Computed values

Within r2SCAN+U, MnTeO4 (space group P2/c) is found to have an electrons per atom (filled shells, Mn 3d) of 5.1, a band centre from the valence band top (filled shells, Mn 3d) of -2.55 eV, an electrons per atom (filled shells, Te 5s) of 0.7, a band centre from the valence band top (filled shells, Te 5s) of -11.36 eV, an electrons per atom (filled shells, Te 5p) of 1.3 and a band centre from the valence band top (filled shells, Te 5p) of -7.15 eV.
monoclinic C7H5KOS (space group C2/c) was studied in r2SCAN+rVV10, where its electron effective mass equals 2.30 m_e.